Task: estimate the r²SCAN result for La5Sn3N in P6_3/mcm, #193.
Answer: solar absorptance α_s (opaque) 54 %, fraction of daylight transmitted by a 10-nm-thick film 27 %, width of the hyperbolic frequency range 0.00 eV and avg. Im ε_inter for λ from 800 to 2500 nm 22